crystal & symmetry & system & method & remark & result \\
\hline
tetragonal ZnCu₂GeTe₄ & #82 & substitutional Ga on the Cu site (site 1 of 2), 1 in 10 & DFT-HSE06 & doubtful: it includes the strain energy of another functional's geometry & substitution energy E_sub 1.04 eV \\
orthorhombic NiMgSi & #62 & (010) facet, 4.0 Å film & DFT-PBEsol & - & near-Fermi-level density of states (DOS, window half-width ≈ 0.2 eV) 0.527 states/eV per atom \\
trigonal Ti₂As & #157 & neutral As vacancy (site 2 of 2), 54-atom cell, As-rich & DFT-PBEsol & - & energy of formation 3.32 eV \\
monoclinic In₇Au₂Sr₃ & #12 & (100) facet, 10.0 Å film & DFT-HSE06 & - & work function Φ 3.42 eV \\